AlCuAgMn (F-43m, no. 216) (-1% biaxial strain in the (001) plane) was studied in LDA, where its net magnetic moment equals 0.88 μB/atom.